SnAg₂La₃ in Cmmm, no. 65, v_La migration, path: the easiest that leads in all three directions by r2SCAN on a learned potential's paths → migration barrier Em for 3D percolation 0.57 eV
Sc₆SbS₄ in Cmcm, no. 63, v_S migration, path: the easiest that leads in all three directions by r2SCAN on a learned potential's paths → migration barrier Em for 3D percolation 3.30 eV
In₂S₃ in R3̄c, no. 167, Sᵢ migration, path: the easiest that leads in all three directions by r2SCAN on a learned potential's paths → migration barrier Em for 3D percolation 0.57 eV
BeZn₃S₄ in I4̄2m, no. 121, Sᵢ migration, path: the easiest that leads in all three directions by r2SCAN on a learned potential's paths → migration barrier Em for 3D percolation 0.59 eV
WRu3 in P-6m2, Ru migration by the interstitial mechanism, path: the easiest that leads in all three directions by r2SCAN on a learned potential's paths → migration barrier Em for 3D percolation 3.80 eV
Y4Zr3O12 in P-1, Y migration by the vacancy mechanism, charge: 3, path: the easiest that leads in all three directions by r2SCAN on a learned potential's paths → migration barrier Em for 3D percolation 3.38 eV
CoMn₂Ge in Imm2, no. 44, v_Mn migration, path: the easiest that leads in all three directions by r2SCAN on a learned potential's paths → migration barrier Em for 3D percolation 0.90 eV
inverse spinel SnZn₂O₄ in Imma, no. 74, v_Zn migration, ion charge: 2, path: the easiest that leads in all three directions by r2SCAN on a learned potential's paths → migration barrier Em for 3D percolation 1.59 eV
SnIn₂ZnO₆ in R3, no. 146, Znᵢ migration, ion charge: 2, path: the easiest that leads in all three directions by r2SCAN on a learned potential's paths → migration barrier Em for 3D percolation 1.95 eV
Rb₆Cl₅ in C2/m, no. 12, Rbᵢ migration, ion charge: 1, path: the easiest that leads in all three directions by r2SCAN+rVV10 on a learned potential's paths → migration barrier Em for 3D percolation 0.18 eV
GaInO₃ II, v_O migration, ion charge: -2, path: the easiest that leads in all three directions by r2SCAN on a learned potential's paths → migration barrier Em for 3D percolation 1.42 eV
Cs₂Ru(NO)Cl₅·2H₂O in P2₁/c, no. 14, v_Cs migration, ion charge: 1, path: the easiest that leads in all three directions by r2SCAN on a learned potential's paths → migration barrier Em for 3D percolation 0.93 eV
AlInBa₂O₅ in P6₃/mmc, no. 194, v_Ba migration, ion charge: 2, path: the easiest that leads in all three directions by r2SCAN on a learned potential's paths → migration barrier Em for 3D percolation 2.76 eV
Hf3ZrO8 in P1, O migration by the vacancy mechanism, charge: -2, path: the easiest that leads in all three directions by r2SCAN on a learned potential's paths → migration barrier Em for 3D percolation 0.91 eV
HfBa₂O₄ in Pbam, no. 55, v_O migration, ion charge: -2, path: the easiest that leads in all three directions by r2SCAN on a learned potential's paths → migration barrier Em for 3D percolation 1.54 eV
Ta₄Ba₅O₁₅ in P3̄m1, no. 164, v_O migration, ion charge: -2, path: the easiest that leads in all three directions by r2SCAN on a learned potential's paths → migration barrier Em for 3D percolation 2.16 eV
AgCuS in Pnma, Ag migration by the vacancy mechanism, charge: 1, path: the easiest that leads in all three directions by r2SCAN on a learned potential's paths → migration barrier Em for 3D percolation 0.72 eV
wolframite-type WZnO₄, v_O migration, ion charge: -2, path: the easiest that leads in all three directions by r2SCAN on a learned potential's paths → migration barrier Em for 3D percolation 2.61 eV
Pd₂Mn in Pnma, no. 62, v_Pd migration, path: the easiest that leads in all three directions by r2SCAN on a learned potential's paths → migration barrier Em for 3D percolation 1.13 eV
defect chalcopyrite In₂ZnTe₄, Znᵢ migration, ion charge: 2, path: the easiest that leads in all three directions by r2SCAN+rVV10 on a learned potential's paths → migration barrier Em for 3D percolation 2.07 eV
tysonite LaF₃ in P3̄c1, no. 165, v_F migration, ion charge: -1, path: the easiest that leads in all three directions by r2SCAN on a learned potential's paths → migration barrier Em for 3D percolation 0.11 eV
ordered Mg₀.₂₅Cd₀.₇₅Te in P4̄3m, no. 215, Teᵢ migration, path: the easiest that leads in all three directions by r2SCAN+rVV10 on a learned potential's paths → migration barrier Em for 3D percolation 0.36 eV
AgLa₃GeS₇ in P6₃, no. 173, Agᵢ migration, ion charge: 1, path: the easiest that leads in all three directions by r2SCAN on a learned potential's paths → migration barrier Em for 3D percolation 0.60 eV
La2W3O12 in C2/c, La migration by the vacancy mechanism, charge: 3, path: the easiest that leads in all three directions by r2SCAN on a learned potential's paths → migration barrier Em for 3D percolation 3.03 eV
Al₂Sr₃As₄ in C2/c, no. 15, v_Sr migration, ion charge: 2, path: the easiest that leads in all three directions by r2SCAN+rVV10 on a learned potential's paths → migration barrier Em for 3D percolation 1.93 eV
Ba5P4 in Cmce, Ba migration by the vacancy mechanism, charge: 2, path: the easiest that leads in all three directions by r2SCAN+rVV10 on a learned potential's paths → migration barrier Em for 3D percolation 0.92 eV
Ti in P6/mmm, Ti migration by the vacancy mechanism, path: the easiest that leads in all three directions by r2SCAN on a learned potential's paths → migration barrier Em for 3D percolation 0.57 eV
AlRh₄Mg₃ in P4/mmm, no. 123, Rhᵢ migration, path: the easiest that leads in all three directions by r2SCAN on a learned potential's paths → migration barrier Em for 3D percolation 0.99 eV
ZrCa₂O₄ in Pbam, no. 55, v_Ca migration, ion charge: 2, path: the easiest that leads in all three directions by r2SCAN on a learned potential's paths → migration barrier Em for 3D percolation 2.02 eV
Co₃NiSe₈ in C2/m, no. 12, v_Se migration, path: the easiest that leads in all three directions by r2SCAN+rVV10 on a learned potential's paths → migration barrier Em for 3D percolation 1.47 eV
PtZr₆Se₂ in P6̄2m, no. 189, v_Se migration, path: the easiest that leads in all three directions by r2SCAN on a learned potential's paths → migration barrier Em for 3D percolation 3.04 eV
hcp Hf in P63/mmc, Hf migration by the vacancy mechanism, path: the easiest that leads in all three directions by r2SCAN on a learned potential's paths → migration barrier Em for 3D percolation 1.13 eV